Simulation summary

1. clean Ru(0001), tetrakis(dimethylamido)hafnium adsorbed on a full inhibitor layer of pentanenitrile (bound by BuCN → C5H8N* + ½ H2; 2.5 per nm²), surface cell area 1.57 nm², p = 10 Pa: transition-state theory on rev-vdW-DF2//r2SCAN+rVV10 (remark: not checked against measurements; with estimated vibrations) log10 of the equilibrium fractional coverage by the intact molecule, ignoring reactions (250 °C) -9.5
2. amorphous Si3N4 with 4.3 NH2 and 4.3 NH per nm², reaction N-[C6H12BO2]* + Hf(NMe2)4 → N-Hf(NMe2)3* + [C6H12BO2]NMe2 (Hf(NMe2)4 = tetrakis(dimethylamido)hafnium) at a full inhibitor layer of pinacolborane (bound by HBpin + H* → BC6H12O2* + H2; 1.7 per nm²), 1.16 nm² cell, gas at 10 Pa: transition-state theory on rev-vdW-DF2//r2SCAN+rVV10 (remark: not checked against measurements; its edge-sharing tetrahedra may be unusually reactive; one patch of a glass that a learned potential made; the slab has a lower form; with estimated vibrations) log10 of the net rate per site in s⁻¹, ignoring competing reactions (150 °C) -27.0, log10 of the net rate per site in s⁻¹, ignoring competing reactions (250 °C) -23.4, log10 of the net rate per site in s⁻¹, ignoring competing reactions (350 °C) -21.0
3. (-111) facet of monoclinic HfO2 bearing 2.3 terminal and 2.3 bridging hydroxyl (OH) groups per square nanometer, reaction O-H* + RuO4 → O-RuO3(OH)*, surface cell area 1.31 nm², p = 10 Pa: transition-state theory on r2SCAN+rVV10 (remark: this method missed its lab check on sticking probabilities; a lower path may exist; the adsorbed and transition states count from slightly different forms of the surface; the reference surface relaxed to a lower form; the surface rearranged as it relaxed) Arrhenius activation energy of the reaction from the adsorbed state (250 °C) 1.10 eV, log10 of the prefactor of the reaction from the adsorbed state in s⁻¹ (250 °C) 13.1, log10 of the rate constant of the reaction from the adsorbed state in s⁻¹ (250 °C) 2.5, log10 of the forward rate per site in s⁻¹, ignoring the reverse reaction (250 °C) 2.2
4. disordered RuO2 layer on Ru(0001), with 3.8 OH per nm² (a model of ruthenium's native oxide), MoCl5 adsorbed on a full inhibitor layer of aniline (bound by aniline + OH* → C6H6N* + H2O; 3.8 per nm²), less one molecule per cell,, in-plane cell area 1.57 nm²: transition-state theory on optB88-vdW//r2SCAN+rVV10 (remark: not checked against measurements; its electronic state is in doubt; one patch of a glass that a learned potential made; with estimated vibrations) Arrhenius activation energy of molecular desorption (400 °C) 1.44 eV, log10 of the rate constant of molecular desorption in s⁻¹ (250 °C) 5.1, log10 of the rate constant of molecular desorption in s⁻¹ (400 °C) 8.2, log10 of the rate constant of molecular desorption in s⁻¹ (550 °C) 10.2
5. H–Si(110) (every top-layer Si singly H-terminated), reaction MoCl5 → MoCl4* + Cl* (opening one of the surface's Si-Si bonds), in-plane cell area 1.25 nm²: HSE06-D3(BJ)//r2SCAN+rVV10 (remark: not checked against measurements; other bonds change too) reaction energy (from the separated reactants to the adsorbed products) -0.30 eV
6. TiN(100) (clean surface), reaction Ru(EtCp)2 → C14H17Ru* + H* (by C-H scission, on the surface's metal atoms; Ru(EtCp)2 = bis(ethylcyclopentadienyl)ruthenium) at a full inhibitor layer of butanoic acid (bound by nPrCOOH → C4H7O2* + ½ H2; 5.6 per nm²), surface cell area 1.78 nm², p = 10 Pa: transition-state theory on optB88-vdW//r2SCAN+rVV10 (remark: not checked against measurements; from a constrained structure, not a true saddle; with estimated vibrations) Arrhenius activation energy of the reaction from the adsorbed state (250 °C) 4.58 eV, log10 of the rate constant of the reaction from the adsorbed state in s⁻¹ (250 °C) -30.7, log10 of the reaction probability per collision (250 °C) -42.3
7. hydroxylated wurtzite ZnO(0001), with 5.6 bridging OH per nm², reaction [C6H6N]* + MoCl5 → Cl* + [C6H6N]MoCl4 at a full inhibitor layer of aniline (bound by aniline + OH* → C6H6N* + H2O; 4.9 per nm²), less one molecule per cell,, 1.44 nm² cell, gas at 10 Pa: transition-state theory on rev-vdW-DF2//r2SCAN+rVV10 (remark: not checked against measurements; from a constrained structure, not a true saddle; the polar slab has an unscreened field; the reference layer relaxed to a lower form; with estimated vibrations) log10 of the reaction probability per collision (400 °C) -12.8
8. clean Cu(111), reaction Ru(EtCp)2 → C14H17Ru* + H* (by C-H scission; Ru(EtCp)2 = bis(ethylcyclopentadienyl)ruthenium) at a full inhibitor layer of butylsilane (bound by SiH3(nBu) → SiC4H11* + ½ H2; 6.1 per nm²), surface cell area 1.48 nm², p = 10 Pa: transition-state theory on r2SCAN+rVV10 (remark: not checked against measurements; a surface atom is drawn up, over an unknown barrier; from a constrained structure, not a true saddle; with estimated vibrations) Arrhenius activation energy of the reaction from the adsorbed state (250 °C) 5.07 eV, log10 of the prefactor of the reaction from the adsorbed state in s⁻¹ (250 °C) 13.9, log10 of the rate constant of the reaction from the adsorbed state in s⁻¹ (250 °C) -34.9, log10 of the reaction probability per collision (250 °C) -49.9
9. clean W(110), tetrakis(dimethylamido)hafnium adsorbed on a full inhibitor layer of dichlorodimethylsilane (bound by SiMe2Cl2 → SiC2H6* + 2 Cl*; 2.0 per nm²), less one molecule per cell,, surface cell area 1.48 nm², p = 10 Pa: transition-state theory on rev-vdW-DF2//r2SCAN+rVV10 (remark: not checked against measurements; with estimated vibrations) log10 of the equilibrium fractional coverage by the intact molecule, ignoring reactions (250 °C) -7.8
10. O-precovered Mo(110) (θ = 0.5 ML, threefold hollows, 2×1 structure), reaction Hf(NMe2)4 → HfC6H18N3* + C2H6N* (Hf(NMe2)4 = tetrakis(dimethylamido)hafnium) at a full inhibitor layer of butanethiol (bound by BuSH → C4H9S* + ½ H2; 5.0 per nm²), less one molecule per cell,, in-plane cell area 1.82 nm²: rev-vdW-DF2//r2SCAN+rVV10 (remark: not checked against measurements; from a constrained structure, not a true saddle; the inhibitors move aside, over an unknown barrier; the reference layer relaxed to a lower form) transition-state energy (relative to the separated reactants) 2.63 eV, activation barrier (from the adsorbed state) 3.24 eV
11. distorted cubic TaN(100), bare, reaction Ru(EtCp)(dmpd) → C14H19Ru* + H* (by C-H scission, with the H going to the surface's N; Ru(EtCp)(dmpd) = (2,4-dimethylpentadienyl)(ethylcyclopentadienyl)ruthenium), in-plane cell area 1.54 nm²: optB88-vdW//r2SCAN+rVV10 (remark: r2SCAN+rVV10 missed its lab check on barriers; a higher saddle may lie on the way; a structure isn't fully relaxed; crowded by its periodic images; its electronic state is in doubt; the adsorbed molecule has a nearly broken bond; the ideal slab's distortion is peculiar to this cell) activation barrier (from the adsorbed state) 1.80 eV
12. amorphous Al2O3 with 7.2 OH per nm², carrying the product of O-H* + RuCpEt(CO)2 → O-RuEt(CO)2* + CpH, H2 adsorbed, 1.11 nm² cell: rev-vdW-DF2//r2SCAN+rVV10 (remark: not checked against measurements; one patch of a glass that a learned potential made; the precursor's own reaction is doubtful; the slab has a lower form) molecular adsorption energy (negative if bound) -0.06 eV
13. dehydrated amorphous SiO2 with 1.4 free OH groups per nm² and strained, exposed Si atoms, reaction Mo(PhEt)2 → Mo(PhEt)* + PhEt (with further changes of bonds; Mo(PhEt)2 = bis(ethylbenzene)molybdenum), surface cell area 1.45 nm², p = 10 Pa: transition-state theory on rev-vdW-DF2//r2SCAN+rVV10 (remark: this method missed its lab check on sticking probabilities; a lower path may exist; a spin crossing wasn't calculated; one patch of a glass that a learned potential made; other bonds change too; the path was followed in a higher electronic state; the saddle may be that of another motion; the slab has a lower form) log10 of the net rate per site in s⁻¹, ignoring competing reactions (150 °C) -5.4, log10 of the net rate per site in s⁻¹, ignoring competing reactions (250 °C) -4.6, log10 of the net rate per site in s⁻¹, ignoring competing reactions (350 °C) -4.1, log10 of the net rate per site in s⁻¹, ignoring competing reactions (450 °C) -3.6
14. wurtzite CoO(0001) with 5.7 bridging OH per nm² (a model of native cobalt oxide), reaction Ru(tmm)(CO)3 → C7H5O3Ru* + H* (by C-H scission, and then H2O leaves to the gas; Ru(tmm)(CO)3 = tricarbonyl(trimethylenemethane)ruthenium) at a full inhibitor layer of (dimethylamino)trimethylsilane (bound by SiMe3(NMe2) + H* → SiC3H9* + C2H7N; 2.8 per nm²), less one molecule per cell,, surface cell area 1.40 nm², p = 10 Pa: transition-state theory on rev-vdW-DF2//r2SCAN+rVV10 (remark: not checked against measurements; this method nearly closes the oxide's gap; with estimated vibrations) Arrhenius activation energy of the reaction from the adsorbed state (250 °C) 1.06 eV, log10 of the rate constant of the reaction from the adsorbed state in s⁻¹ (250 °C) 2.1, log10 of the reverse rate constant in s⁻¹ (250 °C) 8.1, Arrhenius activation energy of desorption of the gaseous product (250 °C) 0.58 eV, log10 of the rate constant of desorption of the gaseous product in s⁻¹ (250 °C) 11.1, log10 of the reaction probability per collision (250 °C) -10.4
15. amorphous WO3 with 4.1 OH per nm² (a model of tungsten's native oxide), reaction O-[C6H11]* + MoO2Cl2 → O-MoOCl2(O[C6H11])* at a full inhibitor layer of 3-hexyne (bound by hexyne + H* → C6H11*; 2.7 per nm²), 1.46 nm² cell: optB88-vdW//r2SCAN+rVV10 (remark: not checked against measurements; a surface atom is drawn up, over an unknown barrier; one patch of a glass that a learned potential made) reaction energy (from the separated reactants to the adsorbed products) 0.58 eV
16. bare WC(0001), ending in W, reaction Hf(NMe2)4 → C8H23HfN4* + H* (by C-H scission; Hf(NMe2)4 = tetrakis(dimethylamido)hafnium) at a full inhibitor layer of (dimethylamino)trimethylsilane (bound by SiMe3(NMe2) → SiC4H12N* + CH3*; 1.1 per nm²), 0.88 nm² cell: optB88-vdW//r2SCAN+rVV10 (remark: not checked against measurements; other bonds change too) reaction energy (from the separated reactants to the adsorbed products) -1.42 eV